DFT results

[GGA-PBE] cubic intermetallic ZrCo2Be (#225): density = 7.21 g/cm³, energy above competing phases = 84 meV/atom, cohesive energy = 5.23 eV/atom, states at Fermi level = 0.28 per eV per atom
[r²SCAN+rVV10] KZn2(BO3)Cl2 (R32): density = 2.73 g/cm³, energy above competing phases = 12 meV/atom, cohesive energy = 4.48 eV/atom
[r²SCAN] orthorhombic gadolinium manganese germanide GdMnGe (#62): density = 7.70 g/cm³, energy above competing phases = 6 meV/atom, cohesive energy = 4.37 eV/atom, states at Fermi level = 0.43 per eV per atom
[r²SCAN+U] rhombohedral sodium manganese iodide Na2Mn3I8 (#166): density = 4.28 g/cm³, energy above competing phases = 31 meV/atom
[GGA-PBE] CaAuBi (F-43m): density = 8.75 g/cm³, energy above competing phases = -102 meV/atom, cohesive energy = 3.23 eV/atom, states at Fermi level = 0.13 per eV per atom
[vdW-DF-cx] La2IrI2 (P-3m1): density = 7.11 g/cm³, states at Fermi level = 0.633 per eV per atom
[r²SCAN] rhombohedral cadmium palladium oxide CdPdO3 (#148): density = 7.27 g/cm³, energy above competing phases = 42 meV/atom, cohesive energy = 3.55 eV/atom
[r²SCAN] orthorhombic copper scandium tin selenide CuScSnSe3 (#40): density = 5.68 g/cm³, energy above competing phases = 37 meV/atom, cohesive energy = 4.11 eV/atom
[r²SCAN] monoclinic Ga2S3 (#9): density = 3.56 g/cm³, energy above competing phases = -32 meV/atom, cohesive energy = 3.72 eV/atom; vs experiment: density 3.65 g/cm³ (298 K), cohesive energy 3.92 eV per atom (heats of formation)
[r²SCAN] tetragonal yttrium platinum phosphide YPt5P (#123): density = 15.89 g/cm³, energy above competing phases = -10 meV/atom, cohesive energy = 6.00 eV/atom, states at Fermi level = 0.21 per eV per atom
[r²SCAN] hexagonal Ag3PO4 (#186): density = 6.25 g/cm³, cohesive energy = 4.14 eV/atom; vs experiment: Ag3PO4 (cubic, P-43n): density 6.37 g/cm³ (298 K)
[r²SCAN] rhombohedral LuMgBC2 (#160): density = 5.27 g/cm³, cohesive energy = 5.81 eV/atom